Simulation summary

WMo₂Se₆ in Cmcm, neutral Se-site vacancy / DFT (r2SCAN) / change in total supercell magnetisation on introducing a vacancy: 0.00 Bohr magnetons
SmAgTe₂ in Pnma, neutral Te-site vacancy / r2SCAN+rVV10 (remark: 4f moments left out) / change in total supercell magnetisation on introducing a vacancy: 0.00 Bohr magnetons
ThCN in C2/m, neutral N vacancy / DFT (r2SCAN) / change in total supercell magnetisation on introducing a vacancy: 0.00 Bohr magnetons
PaVO₅ in P2₁/c, neutral O-site vacancy / DFT (r2SCAN) / change in total supercell magnetisation on introducing a vacancy: 2 Bohr magnetons
Li₅SbTe in P4/mmm, neutral Te-site vacancy / r2SCAN+rVV10 / change in total supercell magnetisation on introducing a vacancy: 0.00 Bohr magnetons
Ti₂TcPd₅ in Pmmm, neutral Ti-site vacancy / DFT (r2SCAN) / change in total supercell magnetisation on introducing a vacancy: 1.73 Bohr magnetons
ScAl in R3̄m, neutral Sc-site vacancy / DFT (r2SCAN) / change in total supercell magnetisation on introducing a vacancy: 1.21 Bohr magnetons
Gd2HfO5 in Cmcm, neutral Hf vacancy / DFT (r2SCAN) / change in total supercell magnetisation on introducing a vacancy: 2 Bohr magnetons
Sc₃SiSe₂ in C2/c, neutral Se-site vacancy / DFT (r2SCAN) / change in total supercell magnetisation on introducing a vacancy: 0.00 Bohr magnetons
CoPt₂Cu in P4/mmm, neutral Co-site vacancy / DFT (r2SCAN) / change in total supercell magnetisation on introducing a vacancy: 2.78 Bohr magnetons
HgScHf2N2 in P63/mmc, neutral N vacancy / DFT (r2SCAN) / change in total supercell magnetisation on introducing a vacancy: 0.00 Bohr magnetons
RhMo₂O₆ in P4₂/mnm, neutral O-site vacancy / DFT (r2SCAN) / change in total supercell magnetisation on introducing a vacancy: 1.92 Bohr magnetons
SmGaN in P4/nmm, neutral Ga-site vacancy / DFT (r2SCAN) (remark: 4f moments left out) / change in total supercell magnetisation on introducing a vacancy: 0.00 Bohr magnetons
IrSiS in P2₁/c, neutral Ir-site vacancy / r2SCANh / change in total supercell magnetisation on introducing a vacancy: 1 Bohr magnetons
Ta₃Ni₅Sb₅ in C2, neutral Ni-site vacancy / DFT (r2SCAN) / change in total supercell magnetisation on introducing a vacancy: 0.00 Bohr magnetons
Ca₂Cd₂P₂Se in R3̄m, neutral Se-site vacancy / DFT (r2SCAN) / change in total supercell magnetisation on introducing a vacancy: 0.00 Bohr magnetons
Zr₄AgHg₃ in I4/mmm, neutral Hg-site vacancy / DFT (r2SCAN) / change in total supercell magnetisation on introducing a vacancy: 0.29 Bohr magnetons
Sr₁₃Nd₃Al₈Ta₈O₄₈ in F4̄3m, neutral O-site vacancy / DFT (r2SCAN) (remark: 4f moments left out) / change in total supercell magnetisation on introducing a vacancy: 0.08 Bohr magnetons
Li₂Al₂VO₅ in P1̄, neutral vanadium-site vacancy / r2SCAN+U / change in total supercell magnetisation on introducing a vacancy: 1 Bohr magnetons
calcite-type ScBO₃, neutral Sc-site vacancy / DFT (r2SCAN) / change in total supercell magnetisation on introducing a vacancy: 3 Bohr magnetons
LiRaBiTe₃ in Cmcm, neutral Ra-site vacancy / r2SCAN+rVV10 / change in total supercell magnetisation on introducing a vacancy: 0.00 Bohr magnetons
KBa₃Sr₄Ir₄Ta₄O₂₄ in P3̄m1, neutral O-site vacancy / DFT (r2SCAN) / change in total supercell magnetisation on introducing a vacancy: -0.52 Bohr magnetons
LiMgPdSn-type TiFeCoAl, neutral Fe-site vacancy / DFT (r2SCAN) / change in total supercell magnetisation on introducing a vacancy: 0.00 Bohr magnetons
Li8BaPt4 in I4/mmm, neutral Pt vacancy / DFT (r2SCAN) / change in total supercell magnetisation on introducing a vacancy: 0.00 Bohr magnetons
Th₂MoO₄(AsO₄)₂ in C2/c, neutral O-site vacancy / DFT (r2SCAN) / change in total supercell magnetisation on introducing a vacancy: 0.00 Bohr magnetons
Sr₂GeAs₄ in I4̄2d, neutral Sr-site vacancy / DFT (r2SCAN) / change in total supercell magnetisation on introducing a vacancy: 0.00 Bohr magnetons
MgHg₂CdSe₄ in I4̄2m, neutral Se-site vacancy / r2SCAN+rVV10 / change in total supercell magnetisation on introducing a vacancy: 0.00 Bohr magnetons
La₄YAu₂Bi in C2/m, neutral Bi-site vacancy / r2SCAN+rVV10 / change in total supercell magnetisation on introducing a vacancy: 0.00 Bohr magnetons
Mg₂Ni₂Ta₂O₉ in Pbcn, neutral O-site vacancy / r2SCAN+U / change in total supercell magnetisation on introducing a vacancy: 0.00 Bohr magnetons
HfIrZn in Cmcm, neutral Zn vacancy / DFT (r2SCAN) / change in total supercell magnetisation on introducing a vacancy: 0.00 Bohr magnetons
Hf₂₆Nb₂Mo₄C₁₉N₁₃ in Pmmm, neutral N-site vacancy / DFT (r2SCAN) / change in total supercell magnetisation on introducing a vacancy: 0.00 Bohr magnetons
Cu2ZnSiS4 in Pc, neutral S vacancy / DFT (r2SCAN) / change in total supercell magnetisation on introducing a vacancy: 0.00 Bohr magnetons